Computed values

| crystal | system | functional | remark | adsorption energy (negative if bound) [eV] |
|---|---|---|---|---|
| SiH2(NHtBu)2 adsorbed on Si(111), with one H on each top Si atom | adsorbed as the whole molecule, 0.65 per square nanometre | RPBE-D3//r2SCAN+rVV10 | not checked against measurements | -0.43 |
| C2F6 adsorbed on hydroxylated α-cristobalite SiO2(101) with 4.9 single Si–OH groups per nm² | adsorbed as the whole molecule, 0.61 per square nanometre | r2SCAN+rVV10 | this method missed its lab check | -0.32 |